Q: What does HSE give for RbAlP (rubidium aluminum phosphide) [#12] (uniaxial strain ε = +0.8% along [010])?
A: The lattice constant a is 10.69 Å, the lattice constant b is 3.987 Å, the lattice constant c is 8.448 Å, the density is 3.044 g/cm³, the mean distance to the nearest neighbour is 2.698 Å and the shortest distance from Rb to its first shell of neighbours is 3.194 Å.